First-principles data

With rev-vdW-DF2, we obtain for a freestanding sheet of tolbachite (CuCl2) [C2/m] (3L) a net magnetic moment of 0.3 μB/atom.

Calculations on CrPd8 [I4/mmm] with DFT (r2SCAN) (remark: not the ground state) yield a net magnetic moment of 0.3 μB/atom.

Calculations on the MnFe7(100) surface [I4/mmm] (7.9 Å thick) with HISS yield a net magnetic moment of 3.0 μB/atom.

With DFT-PBEsol, we obtain for the Co2PtNiAl2(110) surface [P4mm] (7.9 Å thick) a net magnetic moment of 0.3 μB/atom.

Calculations on CrCo3 [I4/mmm] with DFT-PBEsol (remark: doubtful) yield a net magnetic moment of 0.4 μB/atom.

With DFT (LDA), we obtain for the NiAu2(110) surface [I4/mmm] (4.0 Å thick) a net magnetic moment of 0.1 μB/atom.

Calculations on the CoPt2Pd2(110) surface [I4/mmm] (3.8 Å thick) with AM05 yield a net magnetic moment of 0.7 μB/atom.

With WC, we obtain for the CoNi2Sn4(110) surface [C2/m] (3.8 Å thick) (remark: doubtful) a net magnetic moment of 0.3 μB/atom.

With DFT (r2SCAN), we obtain for the (11-20) surface of SmCuO2 [R-3m] (3.6 Å film) a net magnetic moment of 1.2 μB/atom.

With DFT-PBEsol, we obtain for DyAu2In [Fm-3m] a net magnetic moment of 1.2 μB/atom.

Calculations on the UCu2Ge2(100) surface [I4/mmm] (7.9 Å thick) with DFT (r2SCAN) yield a net magnetic moment of 0.6 μB/atom.

Calculations on La2CoNiO6 [R-3] with HSE12s yield a net magnetic moment of 0.3 μB/atom.

Calculations on a thin film exposing the (001) face of NiCu (approximately 12 Å thick, with Ru on the outermost Cu sites) with hybrid DFT (HSE06) yield a net magnetic moment of 0.8 μB/atom.

Calculations on the ZrMnPt2(100) surface [I4/mmm] (8.0 Å thick) with DFT-PBEsol yield a net magnetic moment of 0.8 μB/atom.

Calculations on Co11NiZn4C2 [I4mm] with DFT-PBEsol yield a net magnetic moment of 0.6 μB/atom.

Calculations on a (110) film of SrMnZrN3 (about 9 Å thick (on the ordered crystal's own axes), with Ba for the outermost Sr) with DFT-PBEsol yield a net magnetic moment of 0.2 μB/atom.

With DFT (r2SCAN), we obtain for the TaFe4Al3(110) surface [P4/mmm] (10.3 Å thick) (remark: doubtful) a net magnetic moment of 0.7 μB/atom.

With DFT (r2SCAN), we obtain for the MnPtCuAl(110) surface [F-43m] (10.6 Å thick) a net magnetic moment of 1.1 μB/atom.

With BEEF-vdW, we obtain for HfFeIr2Ni2Ga2 [P-4m2] a net magnetic moment of 0.3 μB/atom.

Calculations on the Pr2O2S(11-20) surface [P-3m1] (3.9 Å thick) with HISS yield a net magnetic moment of 0.8 μB/atom.

Calculations on the YFe2BSi(100) surface [I4mm] (7.4 Å thick) with hybrid DFT (HSE06) yield a net magnetic moment of 1.0 μB/atom.

With DFT (r2SCAN), we obtain for the (100) surface of Fe8Zn [I4/mmm] (8.4 Å film) a net magnetic moment of 2.5 μB/atom.

Calculations on the (11-20) surface of CoPdNi2 [P3m1] (7.7 Å film) with hybrid DFT (HSE06) (remark: doubtful: the run may have ended in a false, metastable or unconverged electronic or spin state) yield a net magnetic moment of 1.0 μB/atom.

With PBEsol+U, we obtain for DyBiV2O8 [I-4m2] a net magnetic moment of 0.4 μB/atom.